Simulation summary

## wurtzite GaN, N on the Ga site (N_{Ga}), charge +1, spin 1/2, about C3v symmetry, nucleus: Ga with 4 N at 1.93 to 1.94 Å, 4.9 Å from the atom with the most spin
HSE06 results
remark: rough, as it's sensitive to the k-mesh; the isotropic part lacks core polarization
⁶⁹Ga A-tensor eigenvalue of least magnitude: 5.96 MHz
⁶⁹Ga principal hyperfine coupling constant (second largest in magnitude): 5.96 MHz
⁶⁹Ga A-tensor eigenvalue of largest magnitude: 7.95 MHz